First-principles data

With DFT-r2SCAN, we obtain for SiGe (F-43m) with O on 3.12% of the Si sites (7.3×10²⁰ cm⁻³) (ordered alloy, periodic array of neutral dopants, at the undoped r2SCAN lattice, site symmetry 3m) (remark: not checked against measurements; another form is close in energy, and other methods may prefer it) a linear lattice strain per dopant density of -4.45 Å³ and a calculated change in the band gap from the dopants' lattice strain alone of -0.015 eV.